Calculated properties

Crystal & Case & Functional & Remark & Core-level Hf 4f7/2 binding-energy shift (relative to the substrate's own line) [eV] \\
\hline
hydroxylated (001) surface of monoclinic HfO2 with 7.6 bridging OH groups per nm² & surface Hf atom (bonded to 6 O, and to F of the adsorbate; 1.1 Å below the adsorbate-free surface's top heavy atom) beside reacted MoF6 (split into F5MoO (with O from the slab, on Hf) and F (on Hf)), surface coverage 0.95 nm⁻² & HSE06 ΔSCF on r²SCAN+rVV10 geometries & its lab check passed, but had no case like this; other products may be lower; less sure for a transition metal in a compound & 0.02 \\